DFT results

Within r2SCAN+rVV10, HfTiS2Se2 (space group C2/m) is found to have a lattice parameter a of 13.49 Å, a length of lattice vector b of 3.591 Å, a lattice constant c of 6.219 Å, a density ρ of 5.569 g cm⁻³, an average nearest-neighbour interatomic distance of 2.500 Å and a conventional unit-cell parameter β of 117.4 deg.
VTiSi (space group I4/mmm) was studied in r²SCAN, where its resistivity ρ at 300 K equals 38.0 μΩ·cm.
Sr4Sb3AsH4 (space group Cm) was studied in ωB97X, where its calculated bandgap equals 4.79 eV.
ScZr3 (space group Pmm2) was studied in GGA-PBEsol, where its Hill-averaged shear modulus GH equals 44.89 GPa, its Young's modulus (Voigt–Reuss–Hill average) equals 115.2 GPa, its Drude ħω_p (rms average over x, y and z) equals 3.023 eV, its direction-averaged resistivity scaling figure of merit (ρ0λ) equals 21.11 10⁻¹⁶ Ω m², its Poisson's ratio νH in the Hill approximation equals 0.283 and its longitudinal sound velocity vl (polycrystalline) equals 5.029 km/s.